DFT results

| Formula | Symmetry | System | Method | Remark | Result |
|---|---|---|---|---|---|
| InP | No. 186 | wurtzite, (10-10)[-12-10] shear, all other stress components relaxed | r²SCAN | - | d(In–P) of the most stretched bond at shear strain γ = 17.5% 2.611 Å; d(In–P) of the most stretched bond at shear strain γ = 21% 2.625 Å; d(In–P) of the most stretched bond at shear strain γ = 24.5% 2.639 Å; d(In–P) of the most stretched bond at shear strain γ = 28% 2.653 Å; d(In–P) of the most stretched bond at shear strain γ = 31.5% 2.666 Å; d(In–P) of the most stretched bond at shear strain γ = 35% 2.673 Å |
| PtAl2 | No. 225 | random substitution of platinum by aluminum, 17% of Pt sites, equivalent to 5.8 per 100 total lattice sites | PBEsol | - | volumetric mass density 6.99 g/cm^3; ΔV/V_0 vs. the defect-free crystal with equal site count (uncertainty ≥ 0.5 percentage points) 1.9 % |
| oxygen at an interstitial site near the junction of monoclinic-phase ZrO2(001) and amorphous SiO2 | - | 3.6 Å into the monoclinic ZrO2 from interface 1, bonded to 1 O + 3 Zr at charge +2, bonded to 3 Zr at charge -2 | HSE06 | one site in one model; a metastable level; its depth differs with its charge; this method missed its lab check; includes rebonding | ΔQ (+2/+1) 9.6 amu^½ Å |
| amorphous In-Ga-Zn oxide (In:Ga:Zn = 3:1:1) | - | O atom (bonded to 3 In and 1 Zn; 3.93 Å from the defect) at interstitial H (charge +1; as a hydroxyl; nearest metals In at 2.6 Å, Ga at 2.7 Å, In at 2.7 Å, In at 2.8 Å and In at 2.8 Å) | LAK on r2SCAN geometries | such values missed their lab check; a learned potential made the glass | ¹⁷O C_Q -1.22 MHz |